TaGaOBr3Cl (P1); SG4 (remark: doubtful: it includes the strain energy of another functional's geometry); energy of mixing from TaGaOCl4 and TaGaOBr4 in the C2 structure: -0.065 meV/atom